compound, symmetry, case, theory, remark, surface energy [J/m2]
Gd5Te7 (2-11) surface, P-1, -, r2SCAN, -, 0.39
BrF5 (201) surface, Cmc2_1, -, r2SCAN+rVV10, -, 0.12
KSr6 (21-30) surface, R-3, -, r2SCAN, perhaps lowered by a distortion, 0.30
Al2Fe3Si4 (130) surface, Cmcm, no spin, r2SCAN, -, 2.19
N2S3O, Cc, (110) surface, r2SCAN+rVV10, -, 0.16
Fe3InSn2, P6/mmm, (20-21) surface, r2SCAN, -, 1.16
InMg2Pd (331) surface, F-43m, -, r2SCAN, -, 0.78
Ge6TiW2 (021) surface, C222, -, r2SCAN, -, 1.25
Ge2Se (010) surface, Cmcm, -, r2SCAN+rVV10, -, 0.17
MgZr5Ru6, Immm, (112) surface, r2SCAN, -, 2.45
Ba2O6SrTe (0001) surface, R-3, -, r2SCAN, -, 1.08
Ge2O7Sc2 (111) surface, Fd-3m, -, r2SCAN, -, 1.60
As2Sn2Te5 (010) surface, Cm, -, r2SCAN+rVV10, -, 0.45
Al2Ge3Y2 (100) surface, C2/m, -, r2SCAN, -, 0.87
K2SnBi, P21/m, (10-1) surface, r2SCAN, -, 0.27
CaNi2Ge2, I4/mmm, "(105) surface, no spin", PBEsol, -, 1.23
AsGaNi6 (111) surface, P4/mmm, -, r2SCAN, -, 1.89
4H-Ba0.5Sr0.5MnO3 (10-11) surface, -, -, r2SCAN+U, -, 1.11
Ba5Bi2O2 (201) surface, P4/mmm, -, r2SCAN+rVV10, may be polar, 0.65
ordered HgGe0.5Si0.5As2 (211) surface, I-4, -, r2SCAN+rVV10, -, 0.68
AsSc3Te3 (110) surface, Pm-3m, -, r2SCAN+rVV10, -, 0.64
Au3NiSc4 (110) surface, P4/mmm, no spin, r2SCAN, -, 1.22
O6Sn3W (10-10) surface, P6_3, -, r2SCAN+rVV10, -, 0.19
AgAl3Zr12 (114) surface, P4/mmm, -, r2SCAN, -, 1.75